* tetragonal WSi2, -1.5% biaxial strain in the (001) plane: PET-OMat-S (machine-learned potential) wavenumber of the lowest-lying optical phonon at the Brillouin zone centre (negative if imaginary) 271.6 cm⁻¹
* MgCd2ZnO4 in P3m1: SevenNet-l3i5 (machine-learned potential) wavenumber of the lowest-lying optical phonon at the Brillouin zone centre (negative if imaginary) 41.17 cm⁻¹